Computed values

When neutral H at an interstitial site in hafnium titanium nitride Hf$_{3}$Ti$_{2}$N$_{5}$ [I4/mmm] (50-atom cell, from the pure elements) is calculated with r2SCAN+D3(BJ)-ATM, the defect formation energy is 1.76 eV.